MgTi<sub>5</sub>Mn<sub>4</sub> (space group P4/mmm)
functional: r²SCAN
real relative permittivity (n² − k²) at 633 nm: 7.2
optical dielectric constant (imaginary part, 633 nm): 24

Cu<sub>5</sub>Sb<sub>2</sub> (space group Ibam)
functional: r²SCAN
real relative permittivity (n² − k²) at 633 nm: 1.3
optical dielectric constant (imaginary part, 633 nm): 26

Ga<sub>3</sub>Sn (space group Cmcm)
functional: r²SCAN
real relative permittivity (n² − k²) at 633 nm: -41
optical dielectric constant (imaginary part, 633 nm): 25

Mg<sub>4</sub>As<sub>3</sub> (space group I-43d)
functional: r²SCAN
real relative permittivity (n² − k²) at 633 nm: 7.3
optical dielectric constant (imaginary part, 633 nm): 2.5

PtAu<sub>5</sub>Zn<sub>6</sub> (space group Immm)
functional: r²SCAN
real relative permittivity (n² − k²) at 633 nm: -14
optical dielectric constant (imaginary part, 633 nm): 5.8

ZrIn<sub>5</sub> (space group P4/mmm)
functional: r²SCAN
real relative permittivity (n² − k²) at 633 nm: -19
optical dielectric constant (imaginary part, 633 nm): 36

Y3Zn3Ga2 (space group Cmcm)
functional: r²SCAN
real relative permittivity (n² − k²) at 633 nm: -3.9
optical dielectric constant (imaginary part, 633 nm): 17

Nb<sub>2</sub>Ni<sub>9</sub>Au (space group P4/mmm)
functional: r²SCAN
real relative permittivity (n² − k²) at 633 nm: -4.3
optical dielectric constant (imaginary part, 633 nm): 37